- CsC2N5 [C2/c], electrons: r²SCAN+SOC (remark: The electrons are so heavy that they may hop rather than move in bands, which the calculation assumes) Seebeck coefficient at 600 K and a carrier concentration of 1e+18 cm⁻³ -760 μV K⁻¹, Seebeck coefficient at 600 K and a carrier concentration of 1e+19 cm⁻³ -562 μV K⁻¹, Seebeck coefficient at 600 K and a carrier concentration of 1e+20 cm⁻³ -364 μV K⁻¹, Seebeck coefficient at 600 K and a carrier concentration of 1e+21 cm⁻³ -165 μV K⁻¹
- LaPt2B [P6222], holes: r²SCAN+SOC (remark: The undoped crystal's own electrons and holes change the coefficient by 10 μV/K or more up to 10²¹ per cm³ at 300 K, up to 10²¹ at 600 K and up to 10²¹ at 900 K, and the second set's often at heavier doping and lower temperature too. Those values, of which some even have their sign reversed, hang on the overlap, and on giving electrons and holes the same relaxation time. r2SCAN can close a real gap. HSE06 gives these bands no gap) Seebeck coefficient at 600 K and a carrier concentration of 1e+18 cm⁻³ -1 μV K⁻¹, Seebeck coefficient at 600 K and a carrier concentration of 1e+19 cm⁻³ -1 μV K⁻¹, Seebeck coefficient at 600 K and a carrier concentration of 1e+20 cm⁻³ -1 μV K⁻¹, Seebeck coefficient at 600 K and a carrier concentration of 1e+21 cm⁻³ 0 μV K⁻¹